Computed values

TPSS run on BaLaBiCl₈ (C2) (remark: doubtful: it includes the strain energy of another functional's geometry) finished: mixing enthalpy with respect to C2/m BaLa₂Cl₈ and C2/m BaBi₂Cl₈ = 1.672 meV per atom